Simulation summary

We ran DFT-PBEsol on the band of the antisymmetric C-H stretch of CH3 bonded to Hf (2 modes per cell) at the reacting site after the step O-H* + HfCp2Me2 → O-Hf(C5H5)2Me* + CH4 on α-cristobalite SiO2(101) with 4.9 single silanols per nm² (1.6 nm² cell) (remark: not checked against measurements; the product may have lower forms; rough, from few k-points) and found that its infrared intensity per cell, sum of the two in-plane polarizations is 9.2 km/mol.